PBE0@PBE gives the (110) surface of SnHfO4 in I41md (4.8 Å film) a theoretical direct gap E_g,dir of 4.840 eV.